Formula; Symmetry; System; Method; Remark; Result
dried a-SiO₂ with strained, exposed Si sites and 1.4 free OH/nm²; -; reaction O-H* + Ge2H6 → O-GeH3* + GeH4, lateral cell area 1.45 nm², under 10 Pa of gas; transition-state theory on optB88-vdW//r²SCAN+rVV10; "r2SCAN+rVV10 missed its lab check on sticking probabilities; one patch of a glass that a learned potential made; the slab has a lower form; with estimated vibrations"; "log10 of net reaction events per site per second at 150 °C, disregarding competing reactions -18.6; log10 of net reaction events per site per second at 250 °C, disregarding competing reactions -15.2; log10 of net reaction events per site per second at 350 °C, disregarding competing reactions -12.8; log10 of net reaction events per site per second at 450 °C, disregarding competing reactions -11.1"
HfCl₄ on wurtzite ZnO(0001) hydroxylated with 5.6 bridging OH per square nanometre; -; 0.92 intact molecules per nm²; r²SCAN+rVV10; "the slab has an unscreened polarization field; a bond of the surface opens"; "q_ads (Bader, net) -0.25 e; E_vac(after adsorption) − E_vac(before adsorption) 1.91 eV"
clean α-Al₂O₃(0001); -; reaction Al(HCOO)3* + 3 H* (on O) → Al vacancy holding 3 H + Al(HCOO)3(g) at a top Al atom (originally bonded to 3 O), 1.37 nm² surface cell; HSE06-D3(BJ)//r²SCAN+rVV10; not checked against measurements; ΔE_des of the etch product 6.14 eV
gas-phase dissociation Si(nBu)F2 → Si(nBu)F + F; -; -; ωB97M-V//ωB97X-D3(BJ); not checked against measurements; energy required to break the bond at T = 0 K 5.04 eV
InGaZnO₄ with an amorphous structure; -; "In atom (with a share of the trapped electrons; neighbours O at 2.06, 2.15 and 2.16 Å; nearest metal In at 2.87 Å; 3.64 Å from the defect) at an O vacancy holding one H (charge -1; as H on metal; the missing O was bonded to 2 In and 1 Zn; nearest metals In at 2.0 Å, In at 2.1 Å, Zn at 2.4 Å, Ga at 2.8 Å and Ga at 2.9 Å)"; r2SCAN; "not checked against measurements; a learned potential made the glass; metals trap two of the electrons, and in HSE06 such forms are almost never as stable as charge +1; without the cell's charged background, about 0.2 eV higher per unit of positive charge; with the core hole its sign may differ"; "In 1s binding energy shift in the initial-state approximation, relative to the In mean in the pristine film -0.02 eV; initial-state indium 1s core-electron binding energy minus that of the same atom without the defect 0.20 eV"
O DB (two Hf backbonds) + H near the a-HfO₂/ML-WSe₂ interface; -; 1.0 angstroms inside the HfO₂ (amorphous) from interface 2; r²SCAN+rVV10; "one site in one model; a lower structure may be missing; not checked against measurements"; passivation reaction energy (negative if exothermic) exchanging atoms with H2 molecules (Fermi level at mid-gap of monolayer WSe2) -0.70 eV
the reaction CH3NC(CH3)O* + O* → CH3C(O)NCH2* + OH* on Rh(111); -; -; harmonic transition-state theory on rev-vdW-DF2; this method missed its lab check on barriers; "log10(kf/s⁻¹) at 200 °C, per site at unit coverages -0.6; log10(kf/s⁻¹) at 300 °C, per site at unit coverages 1.6; log10(kf/s⁻¹) at 400 °C, per site at unit coverages 3.2; base-10 logarithm of the per-site reverse rate constant in s⁻¹ at 300 °C and unit coverages 2.7"
surface reaction Al(CH₃CH(CH₂)CH₃)3Cl(ads) → Al(CH₃CH(CH₂)CH₃)2Cl(ads) + CH₃CH(CH₂)CH₃(ads) on aluminum-terminated Al₃Ta(110); -; -; optB88-vdW//rev-vdW-DF2; "the same calculation in rev-vdW-DF2 missed its lab check; an earlier saddle may be higher; only an estimate, as no saddle converged; further bonds break past the saddle"; Ea from the adsorbed reactant 0.43 eV
diamond cubic Si; Fd-3m; Sn on Si's site next to interstitial C, charge 0, Cs symmetry, local vibrational mode: the 3rd highest of 3, mostly of atoms other than the defect's C; HSE06 at r²SCAN's lattice; -; harmonic wavenumber for a supercell of 64 lattice sites with single-k-point sampling 545 1/cm
Mn–Zn pair (neutral atoms, isolated); -; lowest-lying state found, central collision (b = 0), energy in the centre-of-mass frame; scalar-relativistic MP2; not checked against measurements; "classical turning point at 1 eV 2.286 Å; classical turning point at 10 eV 1.563 Å; classical turning point at 100 eV 0.971 Å; classical turning point at 300 eV 0.739 Å; classical turning point at 1000 eV 0.528 Å; classical turning point at 3000 eV 0.3742 Å"
the reaction CHNH* → CNH* + H* on Al/Ir-terminated IrAl(110); -; -; RPBE//rev-vdW-DF2; not checked against measurements; reaction energy relative to isolated adsorbed species, without coadsorbate interactions -0.45 eV
zinc-blende gallium(III) phosphide; F4̄3m; point defect V_P, charge -2, spin 1/2, about C2 symmetry, nucleus: P with 4 Ga at 2.36 to 2.58 Å, 4.01 Å from the atom with the most spin, mean of 2 alike; r²SCAN on HSE06 geometries; "this charge is never the stable one; rough, as it's sensitive to the k-mesh; the isotropic part lacks core polarization"; "³¹P Fermi contact hyperfine constant 83.4 MHz; ³¹P anisotropic hyperfine coupling constant b (A∥ = a + 2b) 4.54 MHz"